PBEsol+U gives TaBiV2O10 in Amm2 (remark: without LO-TO splitting) a highest optical phonon frequency at Γ of 960 cm^-1.
PET-OMat-S (machine-learned potential) predicts that CsNa2LaCl6 in R3 (remark: without LO-TO splitting) has a highest optical phonon frequency at Γ of 241 cm^-1.
PBEsol predicts that InAl3P3As in Pmm2 ((001) biaxial strain, ε = -0.75%) (remark: without LO-TO splitting) has a highest optical phonon frequency at Γ of 444 cm^-1.
PET-OMAD-S (machine-learned potential) gives W2IrCuAl2 in F222 (remark: without LO-TO splitting) a highest optical phonon frequency at Γ of 381 cm^-1.
PBEsol predicts that BaMg8As6 in R-3 (remark: without LO-TO splitting) has a highest optical phonon frequency at Γ of 304 cm^-1.
PBEsol predicts that Ta2S5 in C2/m (remark: without LO-TO splitting) has a highest optical phonon frequency at Γ of 507 cm^-1.
PBEsol gives Cs4AuCuAs2 in C2/m (at 4 GPa) (remark: without LO-TO splitting) a highest optical phonon frequency at Γ of 289 cm^-1.
HSE06 predicts that AuIn2 in Fm-3m (uniaxial [110] strain of +1.5%) (remark: without LO-TO splitting) has a highest optical phonon frequency at Γ of 118 cm^-1.
r2SCAN gives Zn2STe in P3m1 (uniaxial [11-20] strain of +2%) (remark: without LO-TO splitting) a highest optical phonon frequency at Γ of 325 cm^-1.
HSE06 gives Pd2NiSn4 in R-3m (remark: without LO-TO splitting) a highest optical phonon frequency at Γ of 243 cm^-1.
PBEsol predicts that Al5N4P in Imm2 (remark: without LO-TO splitting) has a highest optical phonon frequency at Γ of 744 cm^-1.
r2SCAN gives In3AlAs4 in P3m1 ((0001)-plane biaxial strain: +1.5%, cell clamped out of plane) (remark: without LO-TO splitting) a highest optical phonon frequency at Γ of 345 cm^-1.
MACE-MPA-0 (machine-learned potential) gives LiLuPtSn in F-43m (remark: without LO-TO splitting) a highest optical phonon frequency at Γ of 395 cm^-1.
r2SCAN predicts that CdZrO3 in Pnma (on the lattice of CaZrO3) (remark: without LO-TO splitting) has a highest optical phonon frequency at Γ of 735 cm^-1.
HSE06 gives Mg2Cd2Hg2TeS5 in C2 (remark: without LO-TO splitting) a highest optical phonon frequency at Γ of 338 cm^-1.
PBEsol predicts that YAu in P63/mmc (remark: without LO-TO splitting) has a highest optical phonon frequency at Γ of 147 cm^-1.